Compound & Symmetry & Method & Density ρ [g/cc] & Average nearest-neighbour interatomic distance [Å] & Lattice parameter a [Å] & Length of lattice vector c [Å] & Mean distance between the molybdenum site and the 5 closest atoms [Å] \\
\hline
tetragonal Cr2MoNbN2 & P4mm, tetragonal & PBE & 8.100 & 2.049 & 2.998 & 7.317 & 2.165 \\